First-principles data

PBEsol gives Mn substituting for Cu (site 2 of 2) in Cu2ZnSnS4 (space group I-4) (under -0.8% of biaxial strain in the (001) plane, 25% Mn) an a-axis lattice constant of 5.339 angstrom, a cell length c of 11.13 angstrom, an average of the 4 shortest interatomic distances from the doping site of 2.324 angstrom and a ΔV$_{atom}$/V$_{atom}$ of 2.301 %.
SCAN gives the (001) surface of B33 ZrNi (space group Cmcm) (6.1 Å film) (remark: doubtful: it includes the strain energy of another functional's geometry) a specific surface energy of 2.14 J/m^2.